First-principles data

[LAK on r²SCAN geometries] underdense amorphous InGaZnO4 of density 5.24 g/cm³, 96 O atoms, pristine, quenched model 1 (remark: such values missed their lab check; a learned potential made the glass): average absolute nuclear quadrupole coupling constant C_Q of ¹⁷O across all sites = 3.83 MHz, mean absolute ¹⁷O quadrupolar coupling constant C_Q over the 67 sites coordinated by 3 metal atoms = 4.40 MHz, mean absolute ¹⁷O quadrupolar coupling constant C_Q over the 29 sites coordinated by 4 metal atoms = 2.51 MHz
[binary-encounter-Bethe (BEB) theory on Hartree-Fock orbitals with an ωB97M-V threshold] gaseous Si(vinyl)4, name: tetravinylsilane (remark: not checked against measurements): electron-impact ionisation rate coefficient for Maxwellian electrons at kT = 2 eV = 6.2e-16 m³/s, electron-impact ionisation rate coefficient for Maxwellian electrons at kT = 3 eV = 4.9e-15 m³/s, electron-impact ionisation rate coefficient for Maxwellian electrons at kT = 5 eV = 3.1e-14 m³/s, electron-impact ionisation rate coefficient for Maxwellian electrons at kT = 10 eV = 1.6e-13 m³/s
[ωB97M-V/SMD//B3LYP-D4 with 12 explicit outer waters] the aqueous equilibrium [Cu(H2O)4]⁺ + C3H3N2⁻ ⇌ [Cu(C3H4N2)(OH)] + 3 H2O, ligand, in any protonation state: pyrazole (remark: this method missed its lab check; the method's mean absolute error on like measurements is 1.8 log units): log10 of the association constant at 25 °C = 10.3, ΔG°_rxn(25 °C) = -58.7 kJ/mol
[HSE06-D3(BJ)//r²SCAN+rVV10] amorphous Si2N2O surface model with NH2, OH and NH groups at respective areal densities of 1.7, 3.4 and 3.4 nm⁻², reaction O-H* + MoCl5 → O-MoCl4* + HCl at a full inhibitor layer of (dimethylamino)trimethylsilane (bound by SiMe3(NMe2) + H* → SiC3H9* + C2H7N; 2.5 per nm²), less one molecule per cell,, 1.18 nm² periodic slab model (remark: not checked against measurements; an unconfirmed saddle; its edge-sharing tetrahedra may be unusually reactive; its electronic state is in doubt; one patch of a glass that a learned potential made; the slab has a lower form): activation barrier from the adsorbed state = 0.40 eV
[r²SCAN on r²SCAN+rVV10 geometries] non-crystalline silicon oxycarbide containing 9 atom % C but no H (simulation cell Si42C10O64), one Ar atom, at the bottleneck of one simulation cell, within a ring of 7 Si and 7 O, centered 2.26 Å from the nearest atom of the unperturbed glass, shortest contact Ar···O 2.60 Å (remark: not checked against measurements; the glass is a bond-switching model): percolation barrier for permeation through the glass, measured from the free gas = 1.28 eV, overall diffusion barrier along the optimal minimum-energy path (MEP) through the glass, referenced to the lowest-energy site = 1.36 eV
[r²SCAN + harmonic transition-state theory] an O vacancy near the interface of amorphous HfO2 on amorphous InGaZnO4, 2.0 Å into the amorphous InGaZnO4 from interface 2, total charge +2, reaction: H in the O vacancy + H on a nearby anion → the vacancy + H2 (remark: one path at one site in one model; an end point may not be fully relaxed; a higher saddle may be missing; only H's modes are counted; no tunnelling; not checked against measurements): reverse H/D kinetic isotope effect at 125 °C = 1.2, reverse H/D kinetic isotope effect at 400 °C = 1.3
[r²SCAN on r²SCAN+rVV10 geometries] bare Ru(0001) surface, surface Ru atom (bonded to 9 Ru, and to N and Zr of the adsorbate; 0.2 Å above the adsorbate-free surface's top heavy atom) beside intact adsorbed Zr(NMe2)4, adsorbate coverage of 0.99 per nm²: ground-state Bader charge of Ru = -0.04 e, Bader charge of Ru with the core hole (hole charge included) = -0.30 e
[PBEsol on HSE06 geometries] Si, (Al_Si + Zn_Si) complex, charge 0, spin 1/2, about Cs symmetry, nucleus: Si with 4 Si at 2.36 to 2.37 Å, 3.82 Å from the atom with the most spin, mean of 2 alike (remark: the cell is far too small for this state; the isotropic part lacks core polarization): isotropic ²⁹Si hyperfine parameter A_iso = -3.86 MHz, anisotropic part b of the silicon-29 hyperfine interaction (where A∥ = a + 2b) = -2.14 MHz
[ωB97M-V//ωB97X-D3(BJ)] the gas-phase dissociative ionization e⁻ + B(NH2) → B + NH2⁺ + 2 e⁻ (remark: not checked against measurements): thermochemical threshold at 0 K = 16.81 eV
[transition-state theory on ωB97M-V//r²SCAN+rVV10] amorphous Al2O3 with 7.2 OH per nm², reaction O-H* + Mo(NtBu)2(NMe2)2 → O-Mo(NtBu)2(NMe2)* + HNMe2 (Mo(NtBu)2(NMe2)2 = bis(tert-butylimido)bis(dimethylamido)molybdenum) at a full inhibitor layer of (dimethylamino)trimethylsilane (bound by SiMe3(NMe2) + H* → SiC3H9* + C2H7N; 2.7 per nm²), less one molecule per cell,, 1.11 nm² cell, gas at 10 Pa (remark: not checked against measurements; a surface atom is drawn up, over an unknown barrier; from a constrained structure, not a true saddle; one patch of a glass that a learned potential made; the slab has a lower form; the true top may be higher; with estimated vibrations): lg(k_rev/s⁻¹), T = 250 °C = 7.3
[ωB97X-D3(BJ)] vapor-phase ligand metathesis of CuI with Al(CH3)3 giving Cu(CH3) and Al(CH3)2I: d(Cu-I) for the reacting bond of reactant 1 = 2.37 Å, Mayer bond order (MBO) of the reactive Cu–I bond in the first reactant = 1.04, first reactant's Hirshfeld charge on copper = 0.36 e, reacting Al-C bond distance in reactant 2 = 1.96 Å, Al–C Mayer bond order in the second reactant (reacting bond) = 1.05, Hirshfeld partial charge on the Al atom of the second reactant = 0.59 e
[r²SCAN-D4/SMD//B3LYP-D4] Si(CH3)2(NH2)–NHSiH3 + H3O⁺(aq) (Si–N acid hydrolysis, SiCN cluster model), with 3 extra explicit water molecules and 1 M etchant, via an associative route (remark: this method missed its lab check; ωB97M-V's Si-N barriers are far below those from measured etch rates): free energy of activation ΔG_act (25 °C, max. rise from reactants or any prior minimum) = 35.3 kJ/mol, log10 of the Eyring rate constant per bond (s⁻¹) at 25 °C and 1 M etchant = 6.6
[ωB97M-V//ωB97X-D3(BJ)] the gas-phase dissociative ionization e⁻ + Si(OH)(OMe)3 → Si(OMe)3 + OH⁺ + 2 e⁻ (remark: not checked against measurements): thermochemical threshold at 0 K = 18.92 eV
[r²SCAN+rVV10] Zr(NEtMe)4 adsorbed on a free monolayer of MoS2, not dissociated, surface concentration 0.72E14 cm-2: nearest nonbonded approach of adsorbate Zr to surface S = 3.89 Å, largest change in Zr-N bond length on adsorption = 0.017 Å, largest change in C-N bond length on adsorption = 0.010 Å
[RPBE] interstitial O at the metastable form of the coincidence interface of Al-terminated θ-CuAl2(001) with Ta-terminated WC-type TaN(0001), areal solute density 1/1.08 nm⁻², commensurate 3:15 surface cells, θ = 15°, ε(TaN) = 0.1%, -3.7% (remark: the same calculation in r2SCAN missed its lab check; an idealized interface, with no sites tried inside the TaN; the clean interface may be only metastable; the conductor would break within itself first; the fracture surfaces are metastable): Rice-Wang strengthening energy per solute atom (positive = strengthening, negative = embrittling), solute remaining on the TaN surface = -1.14 eV
[r²SCAN] Sn substituting for Si at the (112)[1-10] symmetric tilt grain boundary in C11b MoSi2, one solute atom per 0.82 nm² (remark: not checked against measurements): change in Griffith work of interfacial separation per solute atom (Rice-Wang, negative if embrittling), solute at the energetically preferred site on either fracture surface = -1.37 eV, Δ(2γ_int), solute at its most stable site on either fracture surface = -0.27 J/m^2, surface segregation energy from a substitutional site in bulk MoSi2, solute at its most stable site on either fracture surface (negative if bound) = -2.18 eV
[r²SCAN + Boltzmann transport with a constant mean free path] LaPtSi2 (Cmcm), r2SCAN structure, axes c < a < b (remark: this method missed its lab check; so anisotropic that a polycrystal's value can lie far from the mean): ordinary low-field Hall coefficient RH for B ∥ a at 295 K (negative for electrons) = 4.57 ×10⁻¹⁰ m³/C, ordinary low-field Hall coefficient RH for B ∥ b at 295 K (negative for electrons) = 2.06 ×10⁻¹⁰ m³/C, ordinary weak-field Hall coefficient at 295 K with the field along the c axis (negative for electron-like carriers) = 3.71 ×10⁻¹⁰ m³/C, ordinary RH at 295 K (low-field limit, directional average, negative if electron-like) = 3.45 ×10⁻¹⁰ m³/C
[transition-state theory with Eckart tunneling on PW6B95-D3(BJ)//ωB97X-D3(BJ)] vapor-phase ligand metathesis of RhCl(PF3)2 with Si2H6 giving RhH(PF3)2 and SiH3SiH2Cl (remark: not checked against measurements; overstated, as the saddle lies below the reactants; the pair may be trapped as a complex): base-10 logarithm of the limiting high-pressure rate constant k∞ in cm³ molecule⁻¹ s⁻¹ at 100 °C = -10.1, base-10 logarithm of the limiting high-pressure rate constant k∞ in cm³ molecule⁻¹ s⁻¹ at 200 °C = -9.8, base-10 logarithm of the limiting high-pressure rate constant k∞ in cm³ molecule⁻¹ s⁻¹ at 300 °C = -9.9, base-10 logarithm of the limiting high-pressure rate constant k∞ in cm³ molecule⁻¹ s⁻¹ at 400 °C = -10.4
[RPBE ΔSCF on r²SCAN+rVV10 geometries] bare Rh(111), C atom (bonded to 3 H and Si; one of 3 alike) of intact adsorbed SiMe3(NMe2), coverage 1.01 per nm² (remark: its lab check passed, but had no case like this): Fermi-referenced C 1s XPS binding energy calibrated to a single measured peak = 284.00 eV
[HSE06 at r²SCAN's lattice] β-Ga2O3, (Sn_Ga + H_i) complex, charge 0, at a 6-fold site of Ga, Cs symmetry, local vibrational mode: the highest of 3, an asymmetric Ga-H-Ga stretch: harmonic vibrational frequency = 1645 cm^-1
[r²SCAN-D4//PBE0-D3(BJ)] gas-phase reaction Sn(tBu)(NMe2)3 + HF → SnF(NMe2)3 + isobutane (remark: not checked against measurements): ΔrH(298 K) = -102.5 kJ/mol
[HSE06 ΔSCF on r²SCAN geometries] amorphous ternary oxide containing gallium and zinc in a mole ratio of 5 to 1, O atom (neighbours Ga at 1.84 Å (which has 4 O), Ga at 1.87 Å (4 O), Ga at 1.93 Å (5 O)), pristine, quenched model 2 (remark: not checked against measurements; a learned potential made the glass): core-electron binding energy shift ΔCEBE of O 1s from the O mean in the defect-free film = 0.10 eV
[scalar-relativistic Hartree-Fock] N–Ag pair (neutral atoms, isolated), lowest state found, head-on (180° c.m. scattering), c.m. energies (remark: not checked against measurements): distance of closest approach r0 at E = 1 eV = 1.914 Å, distance of closest approach r0 at E = 3 eV = 1.655 Å, distance of closest approach r0 at E = 10 eV = 1.371 Å, distance of closest approach r0 at E = 30 eV = 1.104 Å, distance of closest approach r0 at E = 100 eV = 0.840 Å, distance of closest approach r0 at E = 300 eV = 0.638 Å
[LAK on r²SCAN geometries] amorphous phase of In-Ga-Zn-O with 5:1:3 cation stoichiometry, In atom (neighbours O at 2.11, 2.17, 2.17, 2.18, 2.29 and 2.32 Å; nearest metal Zn at 3.25 Å; 5.1 Å from the defect) at an O vacancy (charge +1; the missing O was bonded to 3 In and 1 Zn; nearest metals In at 1.9 Å, In at 2.1 Å, In at 2.7 Å, Zn at 2.7 Å and In at 3.6 Å) (remark: a learned potential made the glass; it may ionize in a larger cell; this form is never the stable one in HSE06): integrated s spin density within the atom's PAW sphere = 0.002 electrons, p-orbital spin population in the atom's PAW sphere = 0.001 electrons, spin-up minus spin-down d occupation in the atom's PAW sphere = 0.001 electrons
[rev-vdW-DF2//r²SCAN+rVV10] pristine Cu(111), hexamethyldisilazane adsorbed, 0.88 nm² periodic slab model (remark: this method missed its lab check on desorption; crowded by its periodic images): molecular ΔE_ads (negative for binding) = -0.64 eV
[HSE] wurtzite GaN, Tc on Ga's site, in its lowest form at each charge (remark: not checked against measurements): ΔE_form at ε_vol = -1.5% (hydrostatic), q = +2, EF at VBM = 85 meV, ΔE_form at ε_vol = +1.5% (hydrostatic), q = +2, EF at VBM = -82 meV, strain-induced shift in formation energy under -2% in-plane biaxial strain on (001), q = +2, EF = E_VBM = 334 meV, strain-induced shift in formation energy under +2% in-plane biaxial strain on (001), q = +2, EF = E_VBM = -59 meV, strain-induced shift in formation energy for the lowest-energy defect orientation, uniaxial stress along [100], -1% strain, q = +2, EF = E_VBM = 130 meV, strain-induced shift in formation energy for the lowest-energy defect orientation, uniaxial stress along [100], +1% strain, q = +2, EF = E_VBM = 15 meV
[LAK on r²SCAN geometries] amorphous phase of In-Ga-Zn-O with 3:2:1 cation stoichiometry, Zn atom (bonded to 4 O; 3.24 Å from the defect) at interstitial H (charge +1; as a hydroxyl; nearest metals In at 2.6 Å, Ga at 2.6 Å, In at 2.8 Å, In at 3.1 Å and In at 3.1 Å) (remark: such values missed their lab check; a learned potential made the glass; includes a lasting rearrangement of the glass): electric quadrupole interaction constant C_Q(⁶⁷Zn) = 18.4 MHz
[rev-vdW-DF2 on r²SCAN+rVV10 geometries] fluorosilicate glass (SiOF) with 7% F (modelled as Si36F8O68), reaction Si-O + NH3 → Si-NH2 + H-O of one molecule with one Si-O bond, at one 1.62 Å bond picked as typical, with the attacked Si bonded to 4 O, and the leaving O to 2 Si at an angle of 141° to the bond (remark: not checked against measurements; the glass is a bond-switching model): pre-reaction complex (PRC) formation energy from the free gas molecule and the empty glass host = -0.41 eV
[PBE0-D3(BJ)] gaseous HfI4: permanent electric dipole moment = 0.00 D, energy of the highest occupied molecular orbital (HOMO) = -7.90 eV, calculated H-L gap = 5.34 eV, zero-point energy (ZPE) = 6.4 kJ/mol, standard absolute entropy, 298 K = 426 J/(mol K)
[r²SCAN-D4/SMD//B3LYP-D4] aqueous Si-O scission with F⁻ as the etching species (Si(OSiH3)(OH)F-OSiH3 cluster for SiO2), with 3 extra explicit water molecules and 1 M etchant, via an associative route (remark: this method missed its lab check): free energy of activation ΔG_act (25 °C, max. rise from reactants or any prior minimum) = 57.3 kJ/mol, log10 of the Eyring rate constant per bond (s⁻¹) at 25 °C and 1 M etchant = 2.8
[ωB97M-V//ωB97X-D3(BJ)] gas-phase bond fission of AsFCl yielding AsCl + F (remark: not checked against measurements): bond dissociation energy D_0 = 4.38 eV
[rev-vdW-DF2] atomic F adsorbed on Si-terminated tetragonal WSi2(112): shortest adsorbate-to-substrate F–Si bond distance = 1.63 Å